Computed values

When the PbCu2O2 (001) surface (No. 15) is calculated with r2SCAN+rVV10, the surface energy is 0.89 J/m².
We ran r2SCAN+D4 on the (001) face of ThNI (thorium nitride iodide) (No. 129) and found that its surface energy is 0.11 J/m².
When the LaYNi4 (111) surface (No. 216) (spin polarization neglected) is calculated with r2SCAN+rVV10, the surface energy is 1.44 J/m².
When the LaAuSi (10-12) surface (No. 194) is calculated with PBE, the surface energy is 0.91 J/m².
When the (100) surface of Sr2ThC6 (P21/c) is calculated with r2SCAN+rVV10, the surface energy is 0.66 J/m².
We ran r2SCAN on the (105) surface of SrAuSi (I-4m2) and found that its surface energy is 0.83 J/m².
When the antiperovskite La3InC (100) surface is calculated with PBE, the surface energy is 0.68 J/m².
We ran r2SCAN+rVV10 on the Ba2ZnN2 (100) surface (No. 72) and found that its surface energy is 0.46 J/m².
When the La2ScMg (100) surface (No. 225) is calculated with PBE, the surface energy is 0.90 J/m².
When the KIr2B2 (001) surface (No. 139) (alternative termination) is calculated with r2SCAN+rVV10, the surface energy is 0.83 J/m².
When the AuCd-type MoIr (001) surface is calculated with PBE, the surface energy is 2.43 J/m².
When the LiMgTa4O12 (110) surface (No. 47) is calculated with r2SCAN, the surface energy is 1.12 J/m².